We ran PBE on La2ScTiO6 (P4/mmm) (at 6 GPa) and found that its volume is 12.5 Å³/atom.